DD-PBE0 on HSE06 geometries gives v_As–Ga_As in zinc blende GaAs (F-43m) (charge +2, spin 1/2, about Cs symmetry, nucleus: As with 4 Ga at 2.43 to 2.46 Å, 4.02 Å from the atom with the most spin, mean of 2 alike) (remark: probably depends on the cell's size; the isotropic part lacks core polarization) an isotropic hyperfine coupling to arsenic-75 of 4.34 MHz and a ⁷⁵As anisotropic hyperfine constant b (A∥ = a + 2b) of 9.52 MHz.